Computed values

compound	symmetry	method	B_0 [GPa]
NbSc2B6	P6/mmm	PET-MAD-S 1.6 (machine-learned potential)	182
Zn3Cd2STe4	R3m	Stillinger-Weber (force field)	52
PdTi2Si2	P4/mbm	PET-OMAD-S (machine-learned potential)	154
Ru2MoNb3	P4/mmm	DFT-PBEsol	246